{"compound": "Ta8Ni3C", "space_group": "P422", "method": "GGA-PBEsol", "incompressibility [GPa]": 244}